Ga7AlAs8 (F-43m), Ru on Ga's site, an ordered alloy, on the 4a site with 4 As neighbours at a mean 2.46 Å by G0W0 from r2SCAN + r2SCAN relaxation energies (remark: spin-orbit coupling matters here, and is left out; less sure for a partly filled d or f shell; not converged with the cell's size; not checked against measurements) => transition level above valence band (+1/0) 0.86 eV, transition level above valence band (0/-1) 1.42 eV